Calculations on CaMgS2 [R-3m] with r²SCAN yield an avg. Bader charge (Ca) of 1.50 e, an avg. Bader charge (Mg) of 1.71 e and an avg. Bader charge (S) of -1.61 e.

Calculations on La<sub>2</sub>Fe<sub>17</sub>C<sub>2</sub> [C2/m] with r²SCAN yield an avg. Bader charge (La) of 1.48 e, an avg. Bader charge (Fe) of -0.02 e and an avg. Bader charge (C) of -1.32 e.

With r²SCAN, we obtain for HfTiCSe [P-3m1] an avg. Bader charge (Hf) of 1.83 e, an avg. Bader charge (Ti) of 1.60 e, an avg. Bader charge (C) of -2.17 e and an avg. Bader charge (Se) of -1.25 e.

With r²SCAN+U+rVV10, we obtain for RbMgNiCl<sub>6</sub> [C2] an avg. Bader charge (Rb) of 0.89 e, an avg. Bader charge (Mg) of 1.74 e, an avg. Bader charge (Ni) of 1.19 e and an avg. Bader charge (Cl) of -0.64 e.

Calculations on HfAu2Zn [P63/mmc] with r²SCAN yield an avg. Bader charge (Hf) of 1.89 e, an avg. Bader charge (Au) of -1.15 e and an avg. Bader charge (Zn) of 0.40 e.

With r²SCAN, we obtain for Ca3Cu7Ge4 [Imm2] an avg. Bader charge (Ca) of 1.36 e, an avg. Bader charge (Cu) of -0.24 e and an avg. Bader charge (Ge) of -0.61 e.

With r²SCAN, we obtain for ordered HfPdCuIn<sub>0.5</sub>Al<sub>0.5</sub> [P-4m2] an avg. Bader charge (Hf) of 1.63 e, an avg. Bader charge (Pd) of -1.57 e, an avg. Bader charge (Cu) of -0.70 e, an avg. Bader charge (In) of 0.06 e and an avg. Bader charge (Al) of 1.23 e.

Calculations on Hf<sub>3</sub>Co<sub>2</sub>RhGa<sub>3</sub> [P-62m] with r²SCAN yield an avg. Bader charge (Hf) of 1.55 e, an avg. Bader charge (Co) of -1.28 e, an avg. Bader charge (Rh) of -1.23 e and an avg. Bader charge (Ga) of -0.29 e.